Formula & System & Theory & Remark & Result \\
\hline
one Ti atom on a substrate-free InSe single layer with an isolated Se vacancy in the uppermost Se plane & activated state for permeation through the membrane & r2SCAN+rVV10 & - & height above the sheet's mid-plane 1.98 Å; Bader charge of Ti 1.19 e; Hirshfeld moment of Ti 1.42 μB; net spin moment 2 μB; shortest Ti-Se distance 2.40 Å; shortest Ti-In distance 2.73 Å \\
stack of Al-doped HfO2/SiO2 on Si(001) & interface 2, the first interface of SiO2 with HfO2 & TASK & one small model of the interface; the same calculation in HSE06 missed its lab check & valence band offset (VBM of amorphous SiO2 less that of amorphous HfO2) -0.27 eV; conduction band offset (CBM of amorphous HfO2 less that of amorphous SiO2) -2.91 eV \\
initially bare NiSi(010), in the setting Pnma, whose b is the shortest axis, after adsorbing 3.5 I per nm² & 1.13 nm² cell & r2SCAN+rVV10 & a rebuilt layer, which a real surface needn't reach; the starting surface has a lower form & number of broken back bonds in the cell 2 \\
O-covered TiN(111) (1 ML O in the sites the next N layer would occupy), 1/3 of the O carrying H & reaction O-H* + SiMe3(NMe2) → O-SiMe3* + HNMe2 (SiMe3(NMe2) = (dimethylamino)trimethylsilane), A = 0.93 nm² per cell & rev-vdW-DF2//r2SCAN+rVV10 & r2SCAN+rVV10 missed its lab check on barriers; a higher saddle may lie on the way & activation barrier (from the adsorbed state) 1.45 eV; transition-state energy (relative to the separated reactants) 0.33 eV \\
a-Al$_{2}$O$_{3}$ slab with 7.2 surface OH per nm² & reaction Mo(CO)6 → Mo(CO)5* + CO at a full inhibitor layer of 2,2,6,6-tetramethyl-3,5-heptanedione (enol) (bound by Hthd + OH* → C11H19O2* + H2O; 1.8 per nm²), A = 1.11 nm² per cell & ωB97M-V//r2SCAN+rVV10 & not checked against measurements; a structure isn't fully relaxed; from a constrained structure, not a true saddle; one patch of a glass that a learned potential made; the slab has a lower form & transition-state energy (relative to the separated reactants) 4.18 eV; activation barrier (from the adsorbed state) 4.64 eV \\
In_5/ML-WSe$_{2}$ (ML = monolayer) & putative global minimum, unreacted with the surface & DFT (PBEsol) & the same calculation in r2SCAN+rVV10 missed its lab check; a larger cell may hold a lower, longer shape & binding energy per atom against isolated adatoms (positive if bound) 0.80 eV; energy to detach one atom as an isolated adatom 0.90 eV; binding energy per atom against free atoms (positive if bound) 1.77 eV; energy to split into adsorbed clusters of 3 and 2 atoms 1.93 eV \\
anatase-type TiO$_{2}$ with Ti-site co-doping by 1 In and 1 V per 8 formula units & lowest arrangement found, stress-free, space group Cmm2, the ideal anatase cell's axes a ≤ b & DFT-LDA & not checked against measurements; the cell is polar, so this may be a frozen ferroelectric's response; includes local shifts around the defects & ionic polarization from formal charges 9.1 μC/cm² \\
elementary step CH* -> C* + H* on the W(110) surface & - & r2SCAN+rVV10//rev-vdW-DF2 & the same calculation in rev-vdW-DF2 missed its lab check & activation barrier from the adsorbed reactant 1.27 eV \\
amorphous In-Ga-Zn oxide (In:Ga:Zn = 3:1:1) & O atom (bonded to 2 In and 2 Ga; 3.76 Å from the defect) at an O vacancy holding one H (charge +1; as H on metal; the missing O was bonded to 1 In and 3 Zn; nearest metals In at 2.0 Å, Zn at 2.1 Å, Zn at 2.2 Å, Zn at 2.7 Å and Zn at 3.2 Å) & HSE06 on r2SCAN geometries & such values missed their lab check; a learned potential made the glass & quadrupole coupling C_Q of ¹⁷O 3.80 MHz \\
NH$_{2}$/OH/NH-terminated amorphous Si$_{2}$N$_{2}$O (1.7, 3.4 and 3.4 groups/nm², respectively) & reaction N-H* + Ge2H6 → N-GeH2(GeH3)* + H2, A = 1.18 nm² per cell & ωB97M-V//r2SCAN+rVV10 with a CCSD(T) cluster correction & not checked against measurements; its edge-sharing tetrahedra may be unusually reactive; one patch of a glass that a learned potential made; the slab has a lower form & reaction energy (from the separated reactants to the adsorbed products) -0.08 eV; reaction energy (from the separated reactants to the separated products) -0.08 eV \\
gas-phase ion-pair formation e⁻ + InH(OMe)2 → In(OMe)2⁺ + H⁻ + e⁻ & - & CCSD(T)//ωB97X-D3(BJ) & not checked against measurements & thermochemical threshold energy at 0 K 9.59 eV \\
2×1-reconstructed clean Si(001) & reaction Si3H8(g) → SiH(SiH3)2* + H* (dissociative adsorption) at the two atoms of one dimer (bare Ge and bare Ge), A = 2.36 nm² per surface cell & transition-state theory on rev-vdW-DF2//r2SCAN+rVV10 & r2SCAN+rVV10 missed its lab check on barriers & log10 of the rate of crossing the barrier in s⁻¹ (from the gas at 1 Torr, per free site, 400 °C) 1.1; log10 of the rate of crossing the barrier in s⁻¹ (from the gas at 1 Torr, per free site, 600 °C) 0.9; log10 of the rate of crossing the barrier in s⁻¹ (from the gas at 1 Torr, per free site, 800 °C) 0.8; log10 of the rate of crossing the barrier in s⁻¹ (from the gas at 1 Torr, per free site, 1000 °C) 0.8; log10 of the rate constant of crossing the barrier in s⁻¹ (from the adsorbed state, 400 °C) 7.7; log10 of the rate constant of crossing the barrier in s⁻¹ (from the adsorbed state, 600 °C) 8.5 \\
gas-phase ligand exchange Mo(CH2CHCH2)Cp(CO)2 + AlH3 → MoHCp(CO)2 + AlH2(CH2CHCH2) & - & transition-state theory with Eckart tunneling on ωB97M-V//ωB97X-D3(BJ) & not checked against measurements; one step's saddle wasn't found in DFT; the pair may be trapped as a complex & log10 of the rate constant in cm³ molecule⁻¹ s⁻¹ (100 °C, high-pressure limit) -23.7; log10 of the rate constant in cm³ molecule⁻¹ s⁻¹ (200 °C, high-pressure limit) -21.0; log10 of the rate constant in cm³ molecule⁻¹ s⁻¹ (300 °C, high-pressure limit) -19.6; log10 of the rate constant in cm³ molecule⁻¹ s⁻¹ (400 °C, high-pressure limit) -18.6 \\
HfF$_{4}$(100) with an extra HfF$_{4}$ formula unit & reaction Hf* + F* + SiI4(g) → HfI* + SiFI3(g) at the added Hf atom (originally bonded to 6 F), surface area of 1.52 nm² per cell & ωB97M-V//r2SCAN+rVV10 & not checked against measurements & reaction energy of the ligand's uptake -0.20 eV \\
P6_3mc ZnO with a substitutional Ta_Zn concentration of 8.8×10²⁰ cm⁻³ (2.08% of Zn sites) & neutral dopant in a 3m configuration, repeated periodically, cell clamped at the dopant-free r2SCAN lattice, SO coupling ignored & TASK on r2SCAN geometries & not checked against measurements & band velocity relative to the undoped band's (corrected for the array's band folding, at the Fermi surface) 0.85; spectral weight kept by the unfolded band (at the Fermi surface) 74 %; share of the band on Ta (at the Fermi surface) 2.3 %; share of the band on the replaced atom before doping (at the Fermi surface) 1.0 % \\
zinc-blende GaP & Ni interstitial (Ni$_{i}$) & r2SCAN with HSE06 band edges & a lower state may be missing & highest stable charge 1 e; lowest stable charge 0.00 e \\
amorphous InGaZnO4 of low density (5.53 g/cm³) & In atom (neighbours O at 2.05, 2.13, 2.16, 2.17 and 2.31 Å; nearest metal Ga at 3.10 Å; 2.26 Å from the defect) at an O vacancy (charge +2; the missing O was bonded to 2 In and 2 Ga; nearest metals In at 2.3 Å, Ga at 2.5 Å, In at 2.6 Å, Ga at 3.0 Å and Ga at 3.3 Å) & r2SCAN ΔSCF & not checked against measurements; a learned potential made the glass; without the cell's charged background, about 0.2 eV higher per unit of positive charge & core-level In 3d binding-energy shift (relative to its element's mean in the defect-free film) 0.52 eV \\
the reaction Al(Me-amd)(CH3)2* → Al(Me-amd)(CH3)* + CH3* on Al/Co-terminated CoAl(110) & Me-amd: N,N'-dimethylacetamidinate & r2SCAN+rVV10//rev-vdW-DF2 & the same calculation in rev-vdW-DF2 missed its lab check; the slab's lower magnetic state isn't used & energy of the transition state relative to the gas-phase reactant -1.95 eV \\
I substituting for one Pd atom at a depth of 1.9 Å in Pd(100) & - & rev-vdW-DF2 & this method missed its lab check on pure metals & substitution energy (I taken from gaseous HI minus ½ H2, Pd returned to solid Pd) -0.03 eV; segregation energy (from the like site 3.9 Å deep, negative if this site is favored) -0.13 eV \\
aqueous oxidation of the Si-H bond of Si(SiH3)3-H (a cluster model of silicon) by H2O2 with NH3 & 3 additional explicit water molecules, 1 M preassociated etchant, stepwise oxidation & PBE0-D3(BJ)/SMD//B3LYP-D4 & this method missed its lab check; the change with temperature is unreliable & log10 of the Eyring rate per bond in s⁻¹ (80 °C, 1 mol/L of preassociated etchant) -4.8 \\
rutile TiO2 with 1 Pb for Ti and 2 F for O in 8 formula units & lowest arrangement found, stress-free, space group Imm2, the ideal rutile cell's axes a ≤ b, single domain at 0 K and fixed strain & r2SCAN+rVV10 with PBEsol's Born charges and ε∞ & this method missed its lab check; undoped rutile TiO2 comes out much too soft & mean static permittivity 34.2; static permittivity along a 34.4; static permittivity along b 34.4; static permittivity along c 33.9 \\
H* + BF* → B* + HF* on Mo(111) & - & optB88-vdW//rev-vdW-DF2 & the same calculation in rev-vdW-DF2 missed its lab check; only an estimate, as no saddle converged & activation barrier from the separately adsorbed reactants 1.61 eV \\
H-passivated Si(110) with a single H bonded to every outermost Si atom & reaction Si-H* + BCl3 → Si-Cl* + BHCl2, 1.25 nm² supercell, gas pressure 10 Pa & transition-state theory on rev-vdW-DF2//r2SCAN+rVV10 & this method missed its lab check on sticking probabilities & log10 of the net rate per site in s⁻¹, ignoring competing reactions (150 °C) -8.4; log10 of the net rate per site in s⁻¹, ignoring competing reactions (250 °C) -6.8; log10 of the net rate per site in s⁻¹, ignoring competing reactions (350 °C) -5.6; log10 of the net rate per site in s⁻¹, ignoring competing reactions (450 °C) -4.8 \\
bimolecular gas-phase addition step N$_{2}$H$_{4}$ + MoO$_{2}$I$_{2}$ → MoO(NH$_{2}$NH)(OH)I$_{2}$ & - & PW6B95-D3(BJ)//ωB97X-D3(BJ) & not checked against measurements & activation enthalpy at 298 K (from separated reactants, singlet path) 49.1 kJ/mol \\